Calculated properties

Formula  Symmetry  Case  Functional  Fe magnetic moment in the lowest-energy configuration [Bohr magnetons]
W  Pm-3n  Fe migration by the vacancy mechanism, on W's site, paired with a vacancy of W  RPBE on r2SCAN geometries  1.78